We ran transition-state theory on r2SCAN+rVV10 on the reaction Ta(NtBu)(NMe2)3 → Ta(NtBu)(NMe2)2* + NMe2* (Ta(NtBu)(NMe2)3 = (tert-butylimido)tris(dimethylamido)tantalum) at a full inhibitor layer of (dimethylamino)trimethylsilane (bound by SiMe3(NMe2) → SiC5H14N* + ½ H2; 2.0 per nm²) on pristine W(110) (1.48 nm² slab cell, gas phase at 10 Pa) (remark: not checked against measurements; the inhibitors move aside, over an unknown barrier; the product can fall back, so it assumes a further step that takes 1 s; with estimated vibrations) and found that its log10 of the net rate per site in s⁻¹, ignoring competing reactions (150 °C) is -37.1, its log10 of the net rate per site in s⁻¹, ignoring competing reactions (250 °C) is -33.7 and its log10 of the net rate per site in s⁻¹, ignoring competing reactions (350 °C) is -31.3. We ran transition-state theory on rev-vdW-DF2//r2SCAN+rVV10 on the reaction O-H* + MoO2Cl2 → O-MoO2Cl* + HCl at a full inhibitor layer of bis(dimethylamino)dimethylsilane (bound by SiMe2(NMe2)2 + H* → SiC4H12N* + C2H7N; 1.8 per nm²), less one molecule per cell, on amorphous Al2O3 with 7.2 OH per nm² (1.11 nm² cell, gas at 10 Pa) (remark: not checked against measurements; one patch of a glass that a learned potential made; the slab has a lower form; with estimated vibrations) and found that its log10 of the net rate per site in s⁻¹, ignoring competing reactions (250 °C) is 4.2, its log10 of the net rate per site in s⁻¹, ignoring competing reactions (400 °C) is 3.7 and its log10 of the net rate per site in s⁻¹, ignoring competing reactions (550 °C) is 3.0. When the reaction O-H* + TaCl5 → O-TaCl4* + HCl on amorphous SiO2 with 4.1 OH per nm² (1.45 nm² cell, gas at 10 Pa) is calculated with transition-state theory on optB88-vdW//r2SCAN+rVV10 (remark: r2SCAN+rVV10 missed its lab check on sticking probabilities; a lower path may exist; one patch of a glass that a learned potential made; the saddle may be that of another motion; the slab has a lower form), the log10 of the net rate per site in s⁻¹, ignoring competing reactions (150 °C) is 4.1, the log10 of the net rate per site in s⁻¹, ignoring competing reactions (250 °C) is 4.1, the log10 of the net rate per site in s⁻¹, ignoring competing reactions (350 °C) is 4.0 and the log10 of the net rate per site in s⁻¹, ignoring competing reactions (450 °C) is 3.9. We ran transition-state theory on HSE06-D3(BJ)//r2SCAN+rVV10 on the reaction O-[C6H11]* + MoCl5 → O-MoCl4* + [C6H11]Cl at a full inhibitor layer of 3-hexyne (bound by hexyne + H* → C6H11*; 2.7 per nm²), less one molecule per cell, on OH-terminated a-MoO<sub>3</sub> (4.1 OH/nm²) as a model for molybdenum native oxide (1.46 nm² slab cell, gas phase at 10 Pa) (remark: not checked against measurements; a structure isn't fully relaxed; from a constrained structure, not a true saddle; one patch of a glass that a learned potential made; with estimated vibrations) and found that its log10 of the net rate per site in s⁻¹, ignoring competing reactions (250 °C) is -13.4, its log10 of the net rate per site in s⁻¹, ignoring competing reactions (400 °C) is -10.9 and its log10 of the net rate per site in s⁻¹, ignoring competing reactions (550 °C) is -9.2. We ran transition-state theory on optB88-vdW//r2SCAN+rVV10 on the reaction [CH3O3S]* + MoO2Cl2 → Cl* + [CH3O3S]MoO2Cl* at a full inhibitor layer of methanesulfonic acid (bound by MeSO3H → CH3SO3* + ½ H2; 5.9 per nm²) on pristine Mo(110) (1.54 nm² slab cell, gas phase at 10 Pa) (remark: not checked against measurements; a product has no bond to the surface, and might desorb; the product can fall back, so it assumes a further step that takes 1 s; the top may be a constrained point on the way into the layer; with estimated vibrations) and found that its log10 of the net rate per site in s⁻¹, ignoring competing reactions (250 °C) is -11.9, its log10 of the net rate per site in s⁻¹, ignoring competing reactions (400 °C) is -11.6 and its log10 of the net rate per site in s⁻¹, ignoring competing reactions (550 °C) is -12.1. We ran transition-state theory on rev-vdW-DF2//r2SCAN+rVV10 on the reaction aniline → C6H6N* + H* (by C-H scission) on clean (001) surface of C54-TiSi<sub>2</sub> (1.57 nm² slab cell, gas phase at 10 Pa) (remark: this method missed its lab check on sticking probabilities; assumes that the H is carried off; includes a rearrangement of the surface; the slab has a lower form; with estimated vibrations) and found that its log10 of the net rate per site in s⁻¹, ignoring competing reactions (150 °C) is 0.8, its log10 of the net rate per site in s⁻¹, ignoring competing reactions (250 °C) is 2.9, its log10 of the net rate per site in s⁻¹, ignoring competing reactions (350 °C) is 2.6 and its log10 of the net rate per site in s⁻¹, ignoring competing reactions (450 °C) is 2.1. When the reaction WF6 → WF5* + F* on bare Ru(0001) (1.01 nm² cell, gas at 10 Pa) is calculated with transition-state theory on optB88-vdW//r2SCAN+rVV10 (remark: r2SCAN+rVV10 missed its lab check on sticking probabilities; a higher saddle may lie on the way; the product can fall back, so it assumes a further step that takes 1 s), the log10 of the net rate per site in s⁻¹, ignoring competing reactions (150 °C) is -1.4, the log10 of the net rate per site in s⁻¹, ignoring competing reactions (250 °C) is -3.6, the log10 of the net rate per site in s⁻¹, ignoring competing reactions (350 °C) is -5.0 and the log10 of the net rate per site in s⁻¹, ignoring competing reactions (450 °C) is -6.0. When the reaction O-H* + Ru(tmm)(CO)3 → O-Ru(CO)3(tmm·H)* (Ru(tmm)(CO)3 = tricarbonyl(trimethylenemethane)ruthenium) at a full inhibitor layer of bis(dimethylamino)dimethylsilane (bound by SiMe2(NMe2)2 + H* → SiC4H12N* + C2H7N; 2.0 per nm²), less one molecule per cell, on non-crystalline TiO<sub>2</sub> with 4.1 surface OH groups per square nanometer (1.46 nm² slab cell, gas phase at 10 Pa) is calculated with transition-state theory on optB88-vdW//r2SCAN+rVV10 (remark: not checked against measurements; one patch of a glass that a learned potential made; the product can fall back, so it assumes a further step that takes 1 s; with estimated vibrations), the log10 of the net rate per site in s⁻¹, ignoring competing reactions (150 °C) is -3.8, the log10 of the net rate per site in s⁻¹, ignoring competing reactions (250 °C) is -5.6 and the log10 of the net rate per site in s⁻¹, ignoring competing reactions (350 °C) is -6.9. We ran transition-state theory on r2SCAN+rVV10 on the reaction OH* + Hthd → thd* + H2O (Hthd = 2,2,6,6-tetramethyl-3,5-heptanedione (enol)) on amorphous HfO2 with 6.7 OH per nm² (2.39 nm² cell, gas at 10 Pa) (remark: this method missed its lab check on sticking probabilities; no saddle was found; one patch of a glass that a learned potential made; other bonds change too; with estimated vibrations) and found that its log10 of the net rate per site in s⁻¹, ignoring competing reactions (150 °C) is 3.2, its log10 of the net rate per site in s⁻¹, ignoring competing reactions (250 °C) is 4.2, its log10 of the net rate per site in s⁻¹, ignoring competing reactions (350 °C) is 4.2 and its log10 of the net rate per site in s⁻¹, ignoring competing reactions (450 °C) is 4.1. When the reaction TiCl4 → TiCl3* + Cl* at a full inhibitor layer of bis(dimethylamino)dimethylsilane (bound by SiMe2(NMe2)2 → SiC4H12N* + C2H6N*; 1.1 per nm²) on clean TiN(100) (1.78 nm² slab cell, gas phase at 10 Pa) is calculated with transition-state theory on rev-vdW-DF2//r2SCAN+rVV10 (remark: not checked against measurements; the product can fall back, so it assumes a further step that takes 1 s; with estimated vibrations), the log10 of the net rate per site in s⁻¹, ignoring competing reactions (150 °C) is 2.0, the log10 of the net rate per site in s⁻¹, ignoring competing reactions (250 °C) is 1.7 and the log10 of the net rate per site in s⁻¹, ignoring competing reactions (350 °C) is 1.6. We ran transition-state theory on rev-vdW-DF2//r2SCAN+rVV10 on the reaction CoCp2 → C10H9Co* + H* (by C-H scission; CoCp2 = bis(cyclopentadienyl)cobalt) at a full inhibitor layer of acetylacetone (enol) (bound by Hacac → C5H7O2* + ½ H2; 2.7 per nm²) on pristine Cu(111) (1.48 nm² slab cell, gas phase at 10 Pa) (remark: not checked against measurements; assumes that the H is carried off; the inhibitors move aside, over an unknown barrier; with estimated vibrations) and found that its log10 of the net rate per site in s⁻¹, ignoring competing reactions (150 °C) is -12.8, its log10 of the net rate per site in s⁻¹, ignoring competing reactions (250 °C) is -10.6 and its log10 of the net rate per site in s⁻¹, ignoring competing reactions (350 °C) is -9.1. We ran transition-state theory on HSE06-D3(BJ)//r2SCAN+rVV10 on the reaction [CO2]H* + RuO4 → [CO2]ORuO2(OH)* at a full inhibitor layer of HCOOH (bound by HCOOH + NH2* → CHO2* + NH3; 4.3 per nm²), less one molecule per cell, on non-crystalline Si<sub>3</sub>N<sub>4</sub> with 4.3 surface NH<sub>2</sub> and 4.3 surface NH per square nanometer (1.16 nm² slab cell, gas phase at 10 Pa) (remark: not checked against measurements; its edge-sharing tetrahedra may be unusually reactive; one patch of a glass that a learned potential made; the slab has a lower form; with estimated vibrations) and found that its log10 of the net rate per site in s⁻¹, ignoring competing reactions (150 °C) is -0.8, its log10 of the net rate per site in s⁻¹, ignoring competing reactions (250 °C) is -0.6 and its log10 of the net rate per site in s⁻¹, ignoring competing reactions (350 °C) is -0.4. We ran transition-state theory on optB88-vdW//r2SCAN+rVV10 on the reaction aniline → C6H6N* + H* (by C-H scission, on the surface's metal atoms) on bare tetragonal W2N(001), of the β-Mo2N type (1.46 nm² slab cell, gas phase at 10 Pa) (remark: r2SCAN+rVV10 missed its lab check on sticking probabilities; assumes that the H is carried off; its electronic state is in doubt; the slab has a lower form) and found that its log10 of the net rate per site in s⁻¹, ignoring competing reactions (150 °C) is 4.4, its log10 of the net rate per site in s⁻¹, ignoring competing reactions (250 °C) is 4.4, its log10 of the net rate per site in s⁻¹, ignoring competing reactions (350 °C) is 4.3 and its log10 of the net rate per site in s⁻¹, ignoring competing reactions (450 °C) is 4.3. We ran transition-state theory on optB88-vdW//r2SCAN+rVV10 on the reaction Ru(EtCp)(NC4H4) → RuC11H13N(H)* (in which the surface's O-H bond parts, with what it took from the surface in brackets; Ru(EtCp)(NC4H4) = (ethylcyclopentadienyl)(pyrrolyl)ruthenium) on amorphous WO<sub>3</sub> with 4.1 OH/nm² (model of the native oxide on W) (1.46 nm² slab cell, gas phase at 10 Pa) (remark: r2SCAN+rVV10 missed its lab check on sticking probabilities; no saddle was found; one patch of a glass that a learned potential made; the product can fall back, so it assumes a further step that takes 1 s) and found that its log10 of the net rate per site in s⁻¹, ignoring competing reactions (150 °C) is 4.1, its log10 of the net rate per site in s⁻¹, ignoring competing reactions (250 °C) is 1.1, its log10 of the net rate per site in s⁻¹, ignoring competing reactions (350 °C) is -1.5 and its log10 of the net rate per site in s⁻¹, ignoring competing reactions (450 °C) is -3.3. We ran transition-state theory on optB88-vdW//r2SCAN+rVV10 on the reaction O-H* + HfCl4 → O-HfCl3* + HCl at a full inhibitor layer of acetic acid (bound by AcOH + OH* → C2H3O2* + H2O; 3.9 per nm²), less one molecule per cell, on non-crystalline Ta<sub>2</sub>O<sub>5</sub> with 4.7 surface OH groups per square nanometer (1.27 nm² slab cell, gas phase at 10 Pa) (remark: not checked against measurements; one patch of a glass that a learned potential made; other bonds change too; the slab has a lower form; with estimated vibrations) and found that its log10 of the net rate per site in s⁻¹, ignoring competing reactions (150 °C) is 4.2, its log10 of the net rate per site in s⁻¹, ignoring competing reactions (250 °C) is 4.1 and its log10 of the net rate per site in s⁻¹, ignoring competing reactions (350 °C) is 4.1. When the reaction Si-H* + SiHCl3 → Si-SiHCl2* + HCl on hydrogen-terminated silicon (110) surface with one H atom on each topmost Si (1.25 nm² slab cell, gas phase at 10 Pa) is calculated with transition-state theory on optB88-vdW//r2SCAN+rVV10 (remark: r2SCAN+rVV10 missed its lab check on sticking probabilities; with estimated vibrations), the log10 of the net rate per site in s⁻¹, ignoring competing reactions (150 °C) is -25.2, the log10 of the net rate per site in s⁻¹, ignoring competing reactions (250 °C) is -20.4, the log10 of the net rate per site in s⁻¹, ignoring competing reactions (350 °C) is -17.1 and the log10 of the net rate per site in s⁻¹, ignoring competing reactions (450 °C) is -14.6.